{"compound": "amorphous SiO2 film surface with an areal OH density of 4.1/nm²", "system": "reaction O-[C6H12BO2]* + MoCl5 → O-MoCl4* + [C6H12BO2]Cl at a full inhibitor layer of pinacolborane (bound by HBpin + H* → BC6H12O2* + H2; 2.8 per nm²), less one molecule per cell,, 1.45 nm² surface unit cell, gas-phase pressure of 10 Pa", "method": "transition-state theory on optB88-vdW//r²SCAN+rVV10", "remark": "not checked against measurements; one patch of a glass that a learned potential made; the slab has a lower form; with estimated vibrations", "log10 of the rate constant of the reaction from the adsorbed state in s⁻¹ (400 °C)": -1.4}